Calculated properties

## monoclinic Ba3As14(010)/rhombohedral KErTe2(10-14) heterojunction
r2SCAN+rVV10 with HSE06 band edges results
remark: 4f levels left out
valence offset (film less substrate): -0.594 eV
conduction offset (film less substrate): -0.483 eV

## cubic MgS(100)/tetragonal CdSnP2(100) stack
r2SCAN+rVV10 results
work of separation: 0.280 J/m²
shortest distance across: 2.17 Å
interface dipole: -0.359 eV

## InAs/InxAl1−xSb (x = 0.125), strained to InAs (001)
HSE06 + SOC results
electron barrier from the first layer into the second: 1.36 eV
hole barrier from the first layer into the second: -0.340 eV
theoretical first layer's gap: 0.300 eV
theoretical second layer's gap: 1.32 eV

## cubic Mo3Ga(110)/fcc Cu(110) stack, fit 2
r2SCAN+rVV10 results
work of separation: 4.22 J/m²
shortest distance across: 2.53 Å
contact potential: -0.726 eV

## rhombohedral LaCuO3(10-14)/tetragonal Hf3Te2(001) stack
r2SCAN+rVV10 results
work of separation: 1.24 J/m²
shortest distance across: 1.97 Å
contact potential: 2.02 eV

## tetragonal CdZnTe2(100) [zincblende (110)]/trigonal HfS2(0001) heterojunction, fit 2
r2SCAN+rVV10 with HSE06 band edges results
valence offset (film less substrate): 1.47 eV
conduction offset (film less substrate): 1.15 eV

## Hf3Al on amorphous HfO2
r2SCAN meta-GGA results
remark: a learned potential made the glass
work function of the parted electrode: 3.58 eV
unrelaxed work of separation: 3.46 J/m²

## orthorhombic Ag3Sn(100) on half-Heusler YPtSb(110)
r2SCAN+rVV10 with HSE06 band edges results
remark: this method failed a lab check: a barrier's change between two metals on one substrate
electron barrier: 0.700 eV
hole barrier: -0.0575 eV

## hexagonal SrPd5(0001)/monoclinic Al2Ge2O7(11-1) stack
r2SCAN+rVV10 results
remark: this method failed a lab check: work of separation
work of separation: 1.39 J/m²

## CdZnTe2(110)–Bi interface
r2SCAN meta-GGA results
interface energy: 0.460 J/m²

## β-Zr2N2S(0001)/zircon-type TaBO4(100) heterojunction
r2SCAN+rVV10 with HSE06 band edges results
valence offset (film less substrate): 2.54 eV
conduction offset (film less substrate): -1.32 eV

## tetragonal TiAl3(112)/cubic AlP(110) stack
r2SCAN+rVV10 results
remark: this method failed a lab check: work of separation
work of separation: 1.67 J/m²

## InSe(0001) [P-6m2]/tetragonal La2O2Te(101) heterojunction
r2SCAN+rVV10 with HSE06 band edges results
valence offset (film less substrate): -1.42 eV
conduction offset (film less substrate): -2.94 eV

## monolayer arsenene stacked on monolayer SnSe
r2SCAN+rVV10 results
binding energy: 19.5 meV/Å²
spacing: 3.29 Å
interface dipole: 0.0485 eV

## hexagonal WS2(0001)/zinc-blende ZnTe(111)B stack
r2SCAN+rVV10 results
shortest distance across: 2.46 Å

## tetragonal BaZrN2(001)/tetragonal Sr3Ti2O7(001) heterojunction
r2SCAN+rVV10 with HSE06 band edges results
valence offset (film less substrate): 1.77 eV
conduction offset (film less substrate): 0.297 eV